cubic zinc sulphide (space group F-43m, #216), under uniaxial tension along [110], all other stress components relaxed | DFT-r2SCAN | separation of the zinc–sulfur neighbours most extended by the load at 0% applied tensile strain: 2.335 Å | separation of the zinc–sulfur neighbours most extended by the load at 1% applied tensile strain: 2.341 Å | separation of the zinc–sulfur neighbours most extended by the load at 2.5% applied tensile strain: 2.350 Å | separation of the zinc–sulfur neighbours most extended by the load at 5% applied tensile strain: 2.367 Å | separation of the zinc–sulfur neighbours most extended by the load at 7.5% applied tensile strain: 2.387 Å | separation of the zinc–sulfur neighbours most extended by the load at 10% applied tensile strain: 2.409 Å